Calculated properties

Formula & Space group & Case & Functional & Remark & Result \\
\hline
Na2SVO4F3 & P-1 & neutral O vacancy (site 1 of 4), 44-atom cell & r²SCAN & - & net spin moment of the cell 8 μB; largest spin moment on one atom 1.635 μB \\
AlMnF₅ & Cmcm & Ge on the Al site, 1 in 6 & r²SCAN+rVV10 & doubtful: the run may have ended in a false, metastable or unconverged electronic or spin state & net spin moment of the cell 31 μB \\
β-KP₂BiSe₆ & - & Ge on the Bi site, 1 in 4 & r²SCAN & - & net spin moment of the cell 1 μB; largest spin moment on one atom 0.173 μB \\
RhInF₆ & R3̄ & Ru on the Rh site, 1 in 4 & mTASK & - & net spin moment of the cell 1 μB; largest spin moment on one atom 0.931 μB \\
Mo₂WS₃Se₃ & P3m1 & neutral S on the Mo site (next to 3 S and 3 Se), 36-atom cell & rVV10 & doubtful & net spin moment of the cell 0.500 μB; largest spin moment on one atom 0.085 μB \\
TiSi3O8 & P2/m & N substituting for O (site 4 of 4), 12.5% N & r²SCAN+rVV10 & - & net spin moment of the cell 1 μB; largest spin moment on one atom 0.600 μB \\
AlCuNi₂ & I4̄m2 & Co on the Ni site (site 1 of 2), 1 in 16 & PBEsol & doubtful & net spin moment of the cell 0.467 μB; largest spin moment on one atom 0.357 μB \\
KCsSiH₆ & F4̄3m & neutral interstitial K, 72-atom cell & HSE06 & doubtful & net spin moment of the cell 1 μB \\
Cu₂BaGeS₄ & P3₁21 & neutral H interstitial, 24-atom cell & PBEsol & doubtful & net spin moment of the cell 0.417 μB; largest spin moment on one atom 0.074 μB \\
TaTiO₄ & P2₁/c & neutral vacant Ti site, 36-atom cell & HISS & - & net spin moment of the cell 2 μB \\
cadmium sulfide & R3m & P on the S site (site 3 of 3), 1 in 12 & PBEsol & doubtful: the moment doesn't fit the electron count, so bands are partly filled on this k-mesh & net spin moment of the cell 0.554 μB; largest spin moment on one atom 0.172 μB \\
SrH₁₂O₆Cl₂ & P321 & Se on the Cl site, 1 in 4 & PBEsol & - & net spin moment of the cell 1 μB; largest spin moment on one atom 0.470 μB \\
copper metasilicate & Pmma & Se on the O site (2-fold site), 1 in 18 & r²SCAN+rVV10 & not the ground state & net spin moment of the cell 6 μB; largest spin moment on one atom 0.724 μB \\
NiAs-type barium oxide & - & Lu on the Ba site, 1 in 18 & HSE06 & doubtful & net spin moment of the cell 1 μB \\
Al₇GaP₈ & P4̄2m & neutral vacant Al site (site 3 of 4), 64-atom cell & r²SCAN+D4 & - & net spin moment of the cell 3 μB; largest spin moment on one atom 0.359 μB \\
Ga₅In₃N₈ & Cm & neutral vacant Ga site (site 3 of 3), 32-atom cell & PBEsol & doubtful: the moment doesn't fit the electron count, so bands are partly filled on this k-mesh & net spin moment of the cell 2.524 μB; largest spin moment on one atom 0.501 μB \\
LiC₂H₃O₅ & P1 & N on the O site (site 4 of 5), 1 in 20 & r²SCAN & - & net spin moment of the cell 0.999 μB; largest spin moment on one atom 0.356 μB \\
SnCuY₃S₇ & P6₃ & Bi on the S site (site 1 of 3), 1 in 14 & r²SCAN & - & net spin moment of the cell 1 μB; largest spin moment on one atom 0.278 μB \\
MnSr₃N₃ & Cmcm & Zn on the Mn site, 1 in 4 & PBEsol & doubtful: the moment doesn't fit the electron count, so bands are partly filled on this k-mesh & net spin moment of the cell 2.509 μB; largest spin moment on one atom 1.224 μB \\
In₇PAs₄Sb₂ & R3m & neutral vacant In site (site 3 of 7), 42-atom cell & r²SCAN+rVV10 & doubtful & net spin moment of the cell 0.000 μB; largest spin moment on one atom 0.000 μB \\
Rh4NiSi2 & R-3m & Al substituting for Si, 1 in 8 & PBEsol & doubtful & net spin moment of the cell 0.832 μB; largest spin moment on one atom 0.192 μB \\
β-indium monoselenide & P6₃/mmc & Co on the Se site, 25% Co & rev-vdW-DF2 & doubtful & net spin moment of the cell 0.178 μB; largest spin moment on one atom 0.209 μB \\
Al₄SrBaO₈ & Imm2 & neutral H interstitial, 28-atom cell & AM05 & - & net spin moment of the cell 0.958 μB; largest spin moment on one atom 0.115 μB \\
Tl₂KBr₃ & C2/m & Te on the Br site (site 2 of 2), 1 in 15 & LDA & - & net spin moment of the cell 1 μB; largest spin moment on one atom 0.215 μB \\
rock-salt zinc oxide & Fm3̄m & vanadium on the Zn site, 6.25% V & r²SCAN & - & net spin moment of the cell 2.926 μB; largest spin moment on one atom 2.363 μB \\
kesterite-type CZTSe & - & W on the Cu site (site 1 of 2), 1 in 8 & PBEsol & doubtful & net spin moment of the cell 0.110 μB; largest spin moment on one atom 0.080 μB \\
tetragonal WO3 & P4/ncc & Au substituting for W, 1 in 8 & r²SCAN & - & net spin moment of the cell 1 μB \\
Ga₂MnS₃Te & P1 & Zn on the Ga site (site 1 of 2), 1 in 10 & PBEsol & - & net spin moment of the cell 24 μB; largest spin moment on one atom 4.023 μB \\
Al₅RuMo₂ & P4/mmm & Fe on the Ru site, 1 in 4 & HSE06 & doubtful & net spin moment of the cell 0.701 μB \\
Ag₂SrSeTe & P3m1 & neutral vacant Sr site, 30-atom cell & MGGAC & doubtful & net spin moment of the cell 0.363 μB; largest spin moment on one atom 0.052 μB \\
KH₂N & P2₁2₁2 & neutral vacant H site, 32-atom cell & PBEsol & - & net spin moment of the cell 1 μB \\
Cd₃B₂O₆ & P1̄ & neutral vacant B site (site 1 of 2), 44-atom cell & PBEsol+D3 & - & net spin moment of the cell 1 μB; largest spin moment on one atom 0.438 μB \\